Formula & Theory & Unit cell dimension a [Å] & c lattice constant [Å] & experiment \\
\hline
mcconnellite (CuCrO2) & revTPSS & 2.928 & 17.342 & a = 2.968, c = 17.002 Å (mcconnellite, powder, electric kiln fired, XRD) \\